formula  space group  system  functional  density of electronic states g(E) within roughly 0.4 eV on either side of the Fermi level [states/eV per atom]
Ti3ZnCN  P-3m1  -  MS-PBEl  0.438
Mg-Hf-Ir compound MgHf5Ir6  Immm  -  DFT (r2SCAN)  0.523
A15 PtMo3  Pm-3n  Sn_Pt, substituted fraction x = 1/8  DFT (r2SCAN)  0.902
TaTi3Ge2Si6  C222  V_Ge⁰, 24 atoms/cell  hybrid DFT (HSE06)  0.320
yttrium antimonide (Y2Sb)  I4/mmm  Bi_Sb, substituted fraction x = 1/10  DFT (r2SCAN)  1.004
niobium cobalt silicide (NbCoSi)  P4/nmm  Ga_Si, substituted fraction x = 1/8  SOGGA  0.528
Sn3Ge3Si  Imm2  V_Sn⁰ (site 2 of 6), 28 atoms/cell  DFT (r2SCAN)  0.186
Au4GeSb3  Pm-3m  Ni_Au (next to 6 Sb), substituted fraction x = 1/16  HISS  0.333